DFT results

gaseous [MgBr2]2, name: magnesium dibromide dimer | ωB97M-V//ωB97X-D3(BJ) (remark: not checked against measurements) | IE_ad 9.63 eV | electron affinity (vertical) 0.61 eV | adiabatic electron affinity EA_ad (anion undergoes rearrangement) 1.73 eV | VDE of the anion after isomerisation 2.62 eV
the reaction WO2Cl2* + SiCl3* → WO2Cl* + SiCl4* on Si-terminated tetragonal WSi2(112) | r²SCAN+rVV10//rev-vdW-DF2 (remark: this method puts whole depositions too far uphill) | reaction energy at infinite separation of the adsorbed species 0.61 eV
the gas-phase dissociation IrH(PF3)3⁻ → Ir(PF3)3⁻ + H | ωB97M-V//ωB97X-D3(BJ) (remark: not checked against measurements) | energy of dissociation at 0 K 2.43 eV
reaction in water of the H2PO4⁻ anion with the silicon nitride model compound Si(NHSiH3)2F-NHSiH3 to break the Si–N bond, 3 further explicit waters, etchant at 1 mol/L, associative path | ωB97M-V/C-PCM//B3LYP-D4 (remark: this method missed its lab check) | G_rel of the reactant complex (RC) at 25 °C, with the infinitely separated reactants set to zero 20.9 kJ/mol | Gibbs free energy of the first transition state (Si-O bond formation) relative to the separated reactants at 25 °C 36.7 kJ/mol | ΔG for forming the first intermediate, an adduct, from the separate reactants at 25 °C 14.2 kJ/mol | Gibbs free energy of the second transition state (H transfer) relative to the separated reactants at 25 °C 33.7 kJ/mol | free energy of intermediate 2 (an adduct) with respect to the isolated reactants at 25 °C 4.0 kJ/mol | ΔG(TS3, Si–N cleavage) vs. separated reactants at 25 °C 3.9 kJ/mol
HfSiO4 glass, one Ne atom | r²SCAN on r²SCAN+rVV10 geometries (remark: not checked against measurements; a learned potential made the glass; in some cells the top is approximate, as no saddle converged) | median permeation barrier over 5 cells (highest point on the lowest-barrier path through the glass, relative to the free gas) 0.90 eV | energy barrier for diffusion along the easiest path through the glass (highest point minus lowest-energy site, median of 5 supercells) 0.93 eV
InGaZnO4 in the amorphous phase, O atom (bonded to 1 In, 1 Ga and 1 Zn; 3.16 Å from the defect) at an O vacancy holding one H (charge -1; as H on metal; the missing O was bonded to 2 In and 2 Zn; nearest metals In at 2.0 Å, Zn at 2.0 Å, In at 2.5 Å, Zn at 2.8 Å and Ga at 3.6 Å) | LAK on r²SCAN geometries (remark: such values missed their lab check; a learned potential made the glass; it may ionize in a larger cell; metals trap two of the electrons, and in HSE06 such forms are almost never as stable as charge +1) | ¹⁷O C_Q 4.48 MHz
clean NiAl(110) slab, surface Ni atom (bonded to 6 Al and 4 Ni, and to Ti of the adsorbate; 0.1 Å below the adsorbate-free surface's top heavy atom) beside intact adsorbed TiI4, coverage 1.08 per nm² | r²SCAN ΔSCF on r²SCAN+rVV10 geometries (remark: its lab check passed, but had no case like this; at best metastable, as a reacted form is lower) | Fermi-referenced Ni 2p3/2 XPS binding energy calibrated to a single measured peak 853.41 eV | ΔE_B(Ni 2p3/2) relative to the substrate line 0.54 eV | initial-state contribution to the substrate-referenced nickel 2p3/2 binding-energy shift 0.67 eV | screening component of the substrate-referenced nickel 2p3/2 binding-energy shift -0.13 eV
Al2Cl6/α-cristobalite SiO2(101), single-silanol density 4.9 nm⁻², coverage 0.61 per nm², intact | HSE06-D3//r²SCAN+rVV10 (remark: the same calculation in r2SCAN+rVV10 missed its lab check; partly dissociated, with a bond stretched by over 18%; at best metastable, as a reacted form is lower in r2SCAN+rVV10) | E_ad (negative values indicate attraction to the surface) -1.50 eV
RhH(CO)3* → RhH(CO)2* + CO* on Rh(111) | rev-vdW-DF2 (remark: this method missed its lab check) | activation barrier relative to the adsorbed reactant 0.24 eV
gas-phase dissociative ionization e⁻ + RhMe(CO) → Rh(CO)⁺ + CH3 + 2 e⁻ | CCSD(T)//ωB97X-D3(BJ) (remark: not checked against measurements; a large triples correction) | reaction threshold energy from thermochemistry at 0 K 10.26 eV
B4C in Cm, W_i | HSE (remark: a lower state may be missing; this method missed its lab check) | most positive stable charge state 2 e
cleavage of the BH2–CO bond in gas-phase BH2(CO) | B2GP-PLYP-D3(BJ)//ωB97X-D3(BJ) (remark: not checked against measurements) | dissociation energy at 0 K 2.21 eV
reaction Ru(C6H6)(chd)* → Ru(C6H6)* + chd* on Ru(0001) precovered with 10.1 H per nm², 1.59 nm² cell, chd: 1,3-cyclohexadiene | r²SCAN+rVV10//rev-vdW-DF2 (remark: the same calculation in rev-vdW-DF2 missed its lab check on clean surfaces' barriers; the search may have missed a lower arrangement of the layer; the clean surface's value is doubtful; only an estimate, as no saddle converged; it binds differently on the clean surface) | ΔΔE_TS (covered − clean, each vs. gas phase) 4.44 eV
the gas-phase dissociative ionization e⁻ + Y(OMe)2 → Y(OMe)⁺ + OCH3 + 2 e⁻ | PBE0-D3(BJ)//ωB97X-D3(BJ) (remark: not checked against measurements) | reaction threshold energy from thermochemistry at 0 K 10.25 eV
the reaction BO* → B* + O* on Mo(111) | harmonic transition-state theory on r²SCAN+rVV10//rev-vdW-DF2 (remark: the same calculation in rev-vdW-DF2 missed its lab check on barriers) | log10 of the forward rate constant in s⁻¹ at 200 °C 2.9 | log10 of the forward rate constant in s⁻¹ at 300 °C 4.6 | log10 of the forward rate constant in s⁻¹ at 400 °C 5.8 | log10 of the backward rate constant in site⁻¹ s⁻¹ at 300 °C and unit coverages 7.0
the aqueous cleavage of the Si-N bond of Si(NH2)2-NH in the ring Si(NH2)2NH(SiH2NH)3 (a cluster model of silicon nitride) by HF, 3 further explicit waters, etchant at 1 mol/L, associative path | ωB97M-V/SMD//B3LYP-D4 (remark: this method missed its lab check; probably overstates the barrier, as another protonated group would leave first; ωB97M-V's Si-N barriers are far below those from measured etch rates) | gas-phase electronic contribution to ΔG‡ at 25 °C 57.2 kJ/mol | continuum solvation term of the activation Gibbs energy ΔG‡ at 25 °C 15.5 kJ/mol | vibrational zero-point term in the activation Gibbs energy at T = 25 °C -12.1 kJ/mol | finite-temperature enthalpy correction to the Gibbs free energy barrier (without ZPVE) at 25 °C -3.0 kJ/mol | entropy correction (-TΔS) to the Gibbs activation energy at 25 °C 4.8 kJ/mol
Zr on Mo's site beside an adatom of H in free-standing monolayer 2H-MoS2 | HSE (remark: the same atoms are lower as another defect; not checked against measurements) | formation energy when neutral (from hcp Zr, H2 gas and bcc Mo) -0.12 eV
3C-SiC, Fe_i, in the growth that favours it most, with chemical potentials relative to the elements of -0.1 eV for Fe | r²SCAN with HSE06 band edges (remark: a lower state may be missing; not checked against measurements) | defect formation energy ΔH_D,q (q = +2, E_F = E_V) 2.57 eV | defect formation energy ΔH_D,q (q = 0, E_F = E_V) 5.43 eV | defect formation energy ΔH_D,q (q = -1, E_F = E_V) 7.76 eV | defect formation energy ΔH_D,q (q = -2, E_F = E_V) 10.49 eV | formation energy with the Fermi level at midgap 4.80 eV
amorphous In-Ga-Zn oxide (In:Ga:Zn = 2:2:1), In atom (bonded to 5 O at 2.11 to 2.18 Å), defect-free, quenched sample 8 | r²SCAN with semicore states (remark: such values missed their lab check, which had only other elements; a learned potential made the glass) | ¹¹⁵In quadrupole coupling C_Q (eQV_zz/h) -122 MHz
zinc-blende GeSi in F-43m, Ru on Si's site | r²SCAN | distance between Ru and its nearest neighbor Ge in the 0 charge state 2.38 Å | Δr(Ru) from the lattice site, q = 0 0.07 Å | distance between Ru and its nearest neighbor Ge in the -1 charge state 2.36 Å | Δr(Ru) from the lattice site, q = -1 0.10 Å
bare w-ZnO(10-10), N atom (in C2H6N; bonded to 2 C, and to Zn of the surface) of the adsorbed product of the step Hf(NMe2)4 → Hf(NMe2)3* + NMe2*, coverage 0.75 per nm² | r²SCAN on r²SCAN+rVV10 geometries (remark: the product may have lower forms) | ground-state q_Bader(N) -1.22 e | N Bader charge (core-hole state, incl. hole charge) -1.17 e | adsorbate Bader electron gain in the core-hole state (overstates charge transfer) 0.30
gas-phase reaction RuCp2 + SiF(OSiH3)3 → RuCpF + Si(OSiH3)3(cyclo[CHCHCHCHCH]), second reactant: a molecular model of a fluoride; surface modeled: silica | PW6B95-D3(BJ)//ωB97X-D3(BJ) (remark: not checked against measurements) | singlet TS enthalpy at 298 K with respect to the isolated reactants (step 2 of 2) 232.4 kJ/mol
baddeleyite-type HfO2, (H_i–N_i) defect complex, net spin 0 μB at charge +2 and 1 μB at charge +1, in a metastable form at charge +2 | HSE (remark: one charge is never the lowest (negative U); one vibration describes it poorly; such values missed their lab check) | S (q = +2, from the q = +1 geometry) 34 | effective vibrational quantum ħΩ at charge +2 along the generalized coordinate Q between charge states +2 and +1 63 meV | effective vibrational quantum ħΩ at charge +1 along the generalized coordinate Q between charge states +2 and +1 32 meV
ZnI2 on Cu(111) | r²SCAN+rVV10//rev-vdW-DF2 (remark: the same calculation in rev-vdW-DF2 missed its lab check; an adsorbate has partly split; close to its periodic image, so may depend on the cell's size; some starts fell apart, so it may be short-lived) | adsorption energy, with more negative values meaning stronger binding -2.32 eV | reaction energy of formation from solid zinc, gaseous HI and gaseous H2 -3.58 eV